CCSD(T)//PBE0-D3(BJ) gives the gas-phase reaction CH3CH(CH3)NCHCHO → CH3CHNCHCHO + CH3 a 298 K enthalpy of reaction of 297.7 kJ mol⁻¹. r2SCAN+rVV10//rev-vdW-DF2 gives the reaction CuO(dmap)* → CuO* + dmap* on Cu(111) (dmap: 1-dimethylamino-2-propoxide) (remark: this method puts whole depositions too far uphill) a reaction energy at infinite separation of the adsorbed species of 0.58 eV. transition-state theory on ωB97M-V//r2SCAN+rVV10 gives the reaction [C2F3O2]* + Hf(NMe2)4 → NMe2* + [C2F3O2]Hf(NMe2)3 (Hf(NMe2)4 = tetrakis(dimethylamido)hafnium) at a full inhibitor layer of CF3COOH (bound by CF3COOH + OH* → C2O2F3* + H2O; 3.4 per nm²) on amorphous SiO2 with 4.1 OH per nm² (1.45 nm² cell, gas at 10 Pa) (remark: not checked against measurements; a higher saddle may lie on the way; from a constrained structure, not a true saddle; one patch of a glass that a learned potential made; the by-product is still bonded; the separated products may be too high; the slab has a lower form; with estimated vibrations) a log10 of the net rate per site in s⁻¹ at 150 °C, ignoring competing reactions of 2.3, a log10 of the net rate per site in s⁻¹ at 250 °C, ignoring competing reactions of 0.8 and a log10 of the net rate per site in s⁻¹ at 350 °C, ignoring competing reactions of -0.1. HSE06 predicts that intralayer interstitial Pt in free-standing monolayer PtSe2 (1T phase) (remark: the same atoms are lower as another defect; such sites, shapes and spins missed their lab check) has a μ_spin, net, at charge +1 of 1 μ_B, a μ_spin, net, at charge 0 of 0.0 μ_B and a μ_spin, net, at charge -1 of 3 μ_B. RPBE//rev-vdW-DF2 predicts that the reaction Al(CH3)2F* → Al(CH3)2* + F* on Al-terminated γ-TiAl(110) (remark: this method puts whole depositions too far uphill) has a reaction energy at infinite separation of the adsorbed species of 0.58 eV. r2SCAN gives F_O in amorphous In-Ga-Zn-O (In:Ga:Zn = 1:2:1) (charge +1, as a fluoride ion, with F bonded to Ga at 2.06 Å, Zn at 2.09 Å, In at 2.21 Å) (remark: a learned potential made the glass) a maximum harmonic wavenumber ν̃_max of the defect atoms, host held fixed of 363 cm^-1 and a Bader effective charge of that F of -0.80 e. PBE0-D3(BJ)//ωB97X-D3(BJ) gives the process TiCl3(NC4H8)(g) + e⁻ → TiCl2(NC4H8)(g) + Cl⁺(g) + 2e⁻ (ligand: pyrrolidino) (remark: not checked against measurements) a reaction threshold energy from thermochemistry at 0 K of 17.09 eV. r2SCAN predicts that a vacancy of N in β-Si3N4 (space group P63/m) (charge +3, on the N site with 3 Si at 1.73 Å) (remark: such values missed their lab check; the frozen core may make Si's shifts 10 to 20% too large) has a mean initial-state Si 2p binding energy shift of 3 atoms at 2.4 Å from the defect centre, relative to the pristine crystal of 2.22 eV and a mean initial-state Si 2p binding energy shift of 2 atoms at 3.4 Å from the defect centre, relative to the pristine crystal of 1.44 eV.